Computed values

* Cr₅Fe intermetallic [Cmmm, no. 65]: EV93 magnetic moment per atom 0.36 μB per atom
* V₂Al₅Fe intermetallic [Cmmm, no. 65]: MS-PBEl magnetic moment per atom 0.63 μB per atom